Relaxed structures from a DFT study of Mn on Hf's site in HfZrO4 (Pc); polar orthorhombic phase, Hf and Zr in alternate (001) planes

They can include metastable forms, forms that only their symmetry keeps from distorting, and reference structures, such as a clean host or a free molecule. Many lattices were held, and may come from another functional. Learned potentials proposed many of the starting structures, and made any amorphous part.

A supercell with the defect (23 Hf, 1 Mn, 96 O and 24 Zr atoms, charge +1, net moment 4 μB), relaxed in HSE06:
144
Lattice="-5.2731 -10.1022 5.0861 -5.25 5.0511 -10.1482 5.2808 -5.0511 -10.1641" pbc="T T T"
Zr -0.117 -1.217 -17.765
O -1.399 -4.877 -16.482
O -1.391 0.171 -16.491
O -0.713 -2.206 -15.968
Hf -2.443 -6.221 -15.223
Hf 0.192 -3.881 -15.227
Hf -2.438 -1.185 -15.236
O -3.814 -5.237 -13.953
O -1.181 -4.874 -13.958
O -3.802 -0.187 -13.961
O -1.189 0.186 -13.971
O -1.896 -7.26 -13.453
O -4.529 -7.96 -13.412
O -4.55 -2.862 -13.426
O 0.709 -2.861 -13.443
O -1.915 -2.174 -13.434
Zr -2.744 1.177 -12.759
Zr -2.758 -8.929 -12.704
Zr -5.39 -6.257 -12.679
Zr -0.143 -6.234 -12.678
Zr -2.78 -3.859 -12.683
Zr 2.482 -3.863 -12.687
Zr -0.141 -1.19 -12.695
O -4.03 -10.28 -11.459
O -1.388 -9.923 -11.421
O -4.037 -5.22 -11.398
O 1.193 -5.222 -11.408
O -1.421 -4.861 -11.402
O 3.781 -4.905 -11.413
O -4.023 -0.022 -11.394
O -1.413 0.232 -11.403
O -3.349 -7.907 -10.875
O -5.976 -7.255 -10.888
O -0.718 -7.246 -10.878
O -3.374 -2.802 -10.899
O 1.898 -2.843 -10.89
O -5.97 -2.185 -10.852
O -0.721 -2.178 -10.881
O -3.171 2.527 -10.812
Hf -2.438 -11.276 -10.153
Hf -5.07 -8.921 -10.16
Hf 0.189 -8.911 -10.143
Hf -2.45 -6.23 -10.142
Hf 2.82 -6.228 -10.14
Hf -5.077 -3.877 -10.13
Hf 0.182 -3.866 -10.147
Hf -2.438 -1.165 -10.142
Hf -5.138 1.151 -10.072
O -3.827 -10.267 -8.912
O -1.185 -9.923 -8.895
O -3.825 -5.232 -8.875
O 1.475 -5.216 -8.893
O -1.182 -4.878 -8.878
O 4.146 -4.914 -8.897
O -3.82 -0.179 -8.881
O -6.455 0.166 -8.865
O -1.193 0.179 -8.877
O -6.447 -4.87 -8.835
O -1.931 -12.277 -8.36
O 0.715 -7.899 -8.362
O 3.364 -7.26 -8.371
O -7.165 -7.24 -8.365
O -1.92 -2.19 -8.365
O -4.583 -7.914 -8.326
O -1.93 -7.234 -8.349
O -4.544 -2.873 -8.344
O 0.717 -2.871 -8.348
O -7.188 -2.19 -8.334
O -4.546 2.155 -8.328
Zr -0.148 -11.295 -7.619
Zr -2.795 -8.912 -7.611
Zr 2.468 -8.916 -7.596
Zr -5.451 -6.229 -7.574
Zr -0.156 -6.236 -7.597
Zr -8.081 -3.895 -7.554
Zr -2.782 -3.87 -7.604
Zr 2.498 -3.865 -7.605
Zr -5.424 -1.215 -7.588
Zr -0.149 -1.198 -7.603
Zr -2.789 1.171 -7.586
O -9.49 -5.051 -6.474
O -4.048 -10.284 -6.343
O 1.203 -10.268 -6.33
O -1.429 -9.915 -6.33
O -4.081 -5.224 -6.317
O 1.213 -5.228 -6.331
O -1.426 -4.871 -6.314
O -4.042 -0.181 -6.328
O -1.41 0.17 -6.332
O -6.774 -4.949 -6.234
O -0.738 -12.318 -5.831
O -3.414 -7.876 -5.803
O 1.897 -7.899 -5.804
O -0.742 -7.262 -5.809
O 1.919 -2.859 -5.798
O -8.635 -2.804 -5.804
O -3.356 -2.849 -5.797
O -5.992 -2.221 -5.805
O -0.718 -2.201 -5.795
O -3.361 2.202 -5.802
O -6.079 -7.229 -5.646
Hf 0.186 -13.976 -5.093
Hf -2.446 -11.291 -5.083
Hf 0.166 -8.925 -5.065
Hf -2.448 -6.234 -5.053
Hf -5.062 -3.855 -5.057
Hf 0.18 -3.873 -5.061
Hf -2.451 -1.174 -5.061
Hf -5.071 -8.966 -5.045
Mn -7.416 -6.177 -4.799
O -8.906 -5.244 -3.947
O -3.832 -10.285 -3.828
O -1.192 -9.942 -3.802
O -3.795 -5.231 -3.788
O -6.395 -4.95 -3.799
O -1.169 -4.882 -3.789
O -3.833 -0.181 -3.804
O -1.201 0.192 -3.816
O -1.912 -12.302 -3.291
O -4.553 -7.941 -3.267
O -7.2 -7.2 -3.253
O -1.909 -7.24 -3.272
O -4.57 -2.886 -3.264
O 0.74 -2.866 -3.259
O -1.933 -2.191 -3.283
Zr -2.773 -8.933 -2.534
Zr -5.348 -6.272 -2.462
Zr -0.145 -6.233 -2.501
Zr -2.771 -3.866 -2.52
Zr -0.159 -1.164 -2.549
O -4.037 -10.289 -1.276
O -1.407 -9.915 -1.236
O -4.046 -5.223 -1.225
O -1.43 -4.881 -1.227
O -3.371 -7.89 -0.764
O -6.006 -7.271 -0.73
O -3.34 -2.843 -0.725
O -0.626 -2.209 -0.721
Hf -2.453 -11.279 0.003
Hf -5.078 -8.94 0.007
Hf -2.472 -6.253 0.037
O -3.829 -10.282 1.228
O -3.832 -5.21 1.282
O -4.553 -7.885 1.744
